Calculated properties

According to rev-vdW-DF2, GeBi6Te10 [R-3m] (-2.4% biaxial strain in the (0001) plane) has a strain energy per atom of 8.142 meV/atom and a mean in-plane stress σ∥ (positive = tensile) of -1.624 GPa.